DFT results

Q: What does r²SCAN+D3(BJ)-ATM give for the (110) surface of V5Mo4 [I4/mmm] (19.3 Å film)?
A: The specific surface energy is 3.1 J/m².

Q: What does PET-OMat-S (machine-learned potential) give for the rhombohedral Ti2PdCu2Zn2(10-11) surface [#166] (film thickness 7.2 Å)?
A: The specific surface energy is 1.8 J/m².

Task: estimate the HSE06 result for the monoclinic Ge6SiC(010) surface [#8] (film thickness 3.8 Å) (remark: doubtful: it includes the strain energy of another functional's geometry).
Answer: specific surface energy 0.7 J/m²

Task: estimate the r²SCAN+SOC result for the (110) surface of Ga2SnTe [I-42d] (10.9 Å film) (remark: doubtful: it includes the strain energy of another functional's geometry).
Answer: specific surface energy 0.5 J/m²

Task: estimate the HSE12s result for the tetragonal Sc5SiTe4(100) surface [#87] (film thickness 9.1 Å) (remark: doubtful: it includes the strain energy of another functional's geometry).
Answer: specific surface energy 0.9 J/m²

Task: estimate the SevenNet-l3i5 (machine-learned potential) result for the (100) surface of LaPdMnGe2 [I-4m2] (8.5 Å film).
Answer: specific surface energy 1.0 J/m²

Q: What does MACE-MPA-0 (machine-learned potential) give for the (100) facet of orthorhombic ferric arsenate (FeAsO4) [#31] (film thickness 11.6 Å) (remark: not the ground state)?
A: The specific surface energy is 0.5 J/m².

Q: What does HSE06 give for the hexagonal CaYPt4Sn2(11-20) surface [#187] (film thickness 4.5 Å) (remark: doubtful: it includes the strain energy of another functional's geometry)?
A: The specific surface energy is 1.1 J/m².

Q: What does HSE06 give for the (110) facet of orthorhombic aluminum vanadate (AlVO4) [#63] (film thickness 4.5 Å)?
A: The specific surface energy is 0.7 J/m².

Q: What does vdW-DF3-opt2 give for the hexagonal WCo(10-10) surface [#194] (film thickness 12.4 Å) (remark: doubtful: it includes the strain energy of another functional's geometry)?
A: The specific surface energy is 3.5 J/m².

Task: estimate the PBEsol result for the orthorhombic CaZn2GaAl(100) surface [#44] (film thickness 8.1 Å).
Answer: specific surface energy 1.1 J/m²

Q: What does PET-OMat-S (machine-learned potential) give for the tetragonal MoPt4(100) surface [#87] (film thickness 6.2 Å)?
A: The specific surface energy is 2.5 J/m².